Q: What does N12 give for the N$_{\mathrm{O}}$ defect (next to 2 Ge) in YAlGeO$_{5}$ (space group Pbam) (site fraction 1/20)?
A: The net spin magnetisation per cell is 1 Bohr magnetons and the maximum spin magnetic moment on a single atom is 0.544 Bohr magnetons.

Task: estimate the HLE16 result for the V$_{\mathrm{Cs}}$ (q = 0) defect in CsRbLa$_{2}$O$_{4}$ (space group P$\bar{6}$m2) (calculated in a cell of 32 atoms).
Answer: net spin magnetisation per cell 1.004 Bohr magnetons and maximum spin magnetic moment on a single atom 0.095 Bohr magnetons

Task: estimate the PBEsol+U result for a vanadium atom occupying an Ag lattice site in chalcopyrite AgAlSe$_{2}$ (x_V = 25%).
Answer: net spin magnetisation per cell 3.958 Bohr magnetons and maximum spin magnetic moment on a single atom 3.098 Bohr magnetons

Task: estimate the optB88-vdW result for the O$_{\mathrm{i}}$ (q = 0) defect in CuPbAsO$_{4}$ (space group P$\bar{1}$) (calculated in a cell of 28 atoms).
Answer: net spin magnetisation per cell 1.999 Bohr magnetons and maximum spin magnetic moment on a single atom 0.518 Bohr magnetons

Q: What does r²SCAN+D3(BJ)-ATM give for the N$_{\mathrm{O}}$ defect (5-fold site) in Sr$_{2}$ZnTeO$_{6}$ (space group C2/m) (site fraction 1/24)?
A: The net spin magnetisation per cell is 1 Bohr magnetons and the maximum spin magnetic moment on a single atom is 0.681 Bohr magnetons.

Q: What does r²SCAN give for Mo substituting for Al in YAlO3 (space group Pnma) (1 in 8)?
A: The net spin magnetisation per cell is 3 Bohr magnetons.

Q: What does PBEsol+U give for the H$_{\mathrm{O}}$ defect (1-fold site) in orthorhombic V$_{2}$O$_{5}$ (space group Pmmn) (x_H = 10%)?
A: The net spin magnetisation per cell is 1 Bohr magnetons and the maximum spin magnetic moment on a single atom is 0.768 Bohr magnetons.

Task: estimate the r²SCAN+rVV10 result for Co substituting for Pd in PdCuGaO4 (space group Imma) (1 in 4).
Answer: net spin magnetisation per cell 1 Bohr magnetons and maximum spin magnetic moment on a single atom 0.312 Bohr magnetons

Task: estimate the r²SCAN+D3(BJ)-ATM result for the P$_{\mathrm{Zn}}$ defect (site 1 of 2) in α-Zn$_{3}$V$_{2}$O$_{8}$ (site fraction 1/6).
Answer: net spin magnetisation per cell 3 Bohr magnetons and maximum spin magnetic moment on a single atom 1.122 Bohr magnetons

Q: What does LDA give for the P$_{\mathrm{O}}$ defect (next to 3 Al and 1 Mg) in Mg$_{2}$GaAl$_{3}$O$_{8}$ (space group R3m) (site fraction 1/32)?
A: The net spin magnetisation per cell is 0.999 Bohr magnetons and the maximum spin magnetic moment on a single atom is 0.304 Bohr magnetons.

Q: What does LDA give for the V$_{\mathrm{Rb}}$ (q = 0) defect (10-fold site) in Rb$_{2}$P$_{3}$ (space group Fmmm) (calculated in a cell of 30 atoms) (remark: doubtful)?
A: The net spin magnetisation per cell is 0.000 Bohr magnetons and the maximum spin magnetic moment on a single atom is 0.000 Bohr magnetons.

Q: What does LDA give for the Au$_{\mathrm{Zn}}$ defect in ZnN$_{6}$ (space group C2) (x_Au = 25%)?
A: The net spin magnetisation per cell is 1 Bohr magnetons and the maximum spin magnetic moment on a single atom is 0.364 Bohr magnetons.

Q: What does vdW-DF2 give for the P$_{\mathrm{Se}}$ defect (site 1 of 4) in In$_{3}$GaSe$_{4}$ (space group P$\bar{6}$m2) (site fraction 1/24) (remark: doubtful)?
A: The net spin magnetisation per cell is 0.131 Bohr magnetons and the maximum spin magnetic moment on a single atom is 0.025 Bohr magnetons.

Q: What does r²SCAN give for the Cs$_{\mathrm{Ba}}$ defect (site 2 of 4) in Ba$_{5}$CrN$_{5}$ (space group C2/m) (site fraction 1/20)?
A: The net spin magnetisation per cell is 1 Bohr magnetons and the maximum spin magnetic moment on a single atom is 0.038 Bohr magnetons.

Task: estimate the r²SCAN+rVV10 result for the Nb$_{\mathrm{Cu}}$ defect in chalcopyrite-type CuPN$_{2}$ (site fraction 1/10).
Answer: net spin magnetisation per cell 4 Bohr magnetons and maximum spin magnetic moment on a single atom 1.675 Bohr magnetons

Task: estimate the GGA-PBEsol result for a neutral native vanadium interstitial in RbCaVCl$_{6}$ (space group P312) (calculated in a cell of 27 atoms).
Answer: net spin magnetisation per cell 11 Bohr magnetons and maximum spin magnetic moment on a single atom 2.541 Bohr magnetons

Q: What does GGA-PBEsol give for V substituting for Zn in CdZnTe2 (space group P3m1) (1 in 9)?
A: The net spin magnetisation per cell is 2.961 Bohr magnetons and the maximum spin magnetic moment on a single atom is 2.463 Bohr magnetons.

Task: estimate the GGA-PBEsol result for the Zn$_{\mathrm{Cu}}$ defect in MgPdCuO$_{4}$ (space group Imma) (site fraction 1/4) (remark: doubtful: the moment doesn't fit the electron count, so bands are partly filled on this k-mesh).
Answer: net spin magnetisation per cell 2.817 Bohr magnetons and maximum spin magnetic moment on a single atom 0.587 Bohr magnetons

Task: estimate the r²SCAN result for As substituting for O in double perovskite Sr2AlTaO6 (space group Fm-3m) (1 in 24).
Answer: net spin magnetisation per cell 1.001 Bohr magnetons and maximum spin magnetic moment on a single atom 0.338 Bohr magnetons

Task: estimate the WC result for the Se$_{\mathrm{B}}$ defect in Mg$_{3}$BN$_{3}$ (space group P6$_{3}$/mmc) (x_Se = 12.5%).
Answer: net spin magnetisation per cell 1 Bohr magnetons and maximum spin magnetic moment on a single atom 0.320 Bohr magnetons

Q: What does r²SCAN give for the N$_{\mathrm{O}}$ defect in inverse perovskite Rb$_{3}$AuO (site fraction 1/7)?
A: The net spin magnetisation per cell is 1 Bohr magnetons and the maximum spin magnetic moment on a single atom is 1.060 Bohr magnetons.

Task: estimate the r²SCAN+D3(BJ) result for the Ba$_{\mathrm{K}}$ defect (site 2 of 2) in K$_{2}$InBiCl$_{6}$ (space group R3) (site fraction 1/8).
Answer: net spin magnetisation per cell 1 Bohr magnetons and maximum spin magnetic moment on a single atom 0.429 Bohr magnetons

Task: estimate the GGA-PBEsol result for the P$_{\mathrm{O}}$ defect in H$_{2}$MnOCl$_{2}$ (space group Pnma) (x_P = 12.5%) (remark: doubtful: the cell isn't fully relaxed).
Answer: net spin magnetisation per cell 39 Bohr magnetons and maximum spin magnetic moment on a single atom 4.232 Bohr magnetons

Task: estimate the GGA-PBEsol result for a neutral Li vacancy in Cs2Li2ThSe4 (space group C2/m) (27-atom cell) (remark: doubtful: the moment doesn't fit the electron count, so bands are partly filled on this k-mesh).
Answer: net spin magnetisation per cell 0.566 Bohr magnetons and maximum spin magnetic moment on a single atom 0.086 Bohr magnetons

Task: estimate the LDA result for the Br$_{\mathrm{Se}}$ defect (site 2 of 4) in In$_{5}$Ga$_{3}$Se$_{4}$S$_{4}$ (space group P1) (site fraction 1/8) (remark: doubtful).
Answer: net spin magnetisation per cell 0.323 Bohr magnetons and maximum spin magnetic moment on a single atom 0.067 Bohr magnetons

Task: estimate the GGA-PBEsol result for the Ga$_{\mathrm{Hf}}$ (q = 0) defect in RbGaHf$_{2}$O$_{6}$ (space group P4/mmm) (calculated in a cell of 30 atoms).
Answer: net spin magnetisation per cell 0.999 Bohr magnetons and maximum spin magnetic moment on a single atom 0.218 Bohr magnetons

Task: estimate the MGGAC result for the Nb$_{\mathrm{Sc}}$ defect in delafossite ScCuO$_{2}$ (space group R$\bar{3}$m) (site fraction 1/7) (remark: doubtful).
Answer: net spin magnetisation per cell 2.008 Bohr magnetons and maximum spin magnetic moment on a single atom 1.350 Bohr magnetons

Task: estimate the GGA-PBEsol result for the V$_{\mathrm{Rb}}$ (q = 0) defect in CsRbK$_{2}$Cl$_{4}$ (space group P2/m) (calculated in a cell of 32 atoms).
Answer: net spin magnetisation per cell 0.985 Bohr magnetons and maximum spin magnetic moment on a single atom 0.108 Bohr magnetons

Task: estimate the HSE12s result for the v$_{\mathrm{Se}}$ (q = 0) defect (site 4 of 4) in Mo$_{3}$VSe$_{8}$ (space group Imm2) (calculated in a cell of 24 atoms).
Answer: net spin magnetisation per cell 0.666 Bohr magnetons and maximum spin magnetic moment on a single atom 1.704 Bohr magnetons

Q: What does LDA give for the V$_{\mathrm{As}}$ (q = 0) defect (site 6 of 8) in In$_{3}$AlAs$_{4}$ (space group R3m) (calculated in a cell of 48 atoms) (remark: doubtful)?
A: The net spin magnetisation per cell is 0.340 Bohr magnetons and the maximum spin magnetic moment on a single atom is 0.077 Bohr magnetons.

Task: estimate the r²SCAN result for N substituting for O (site 4 of 7) in Na2ZrGe2O7 (space group P-1) (1 in 14).
Answer: net spin magnetisation per cell 1 Bohr magnetons and maximum spin magnetic moment on a single atom 0.656 Bohr magnetons

Task: estimate the optB88-vdW result for the Nb$_{\mathrm{Zr}}$ defect in cubic BaZrO$_{3}$ (site fraction 1/8) (remark: doubtful).
Answer: net spin magnetisation per cell 0.332 Bohr magnetons and maximum spin magnetic moment on a single atom 0.170 Bohr magnetons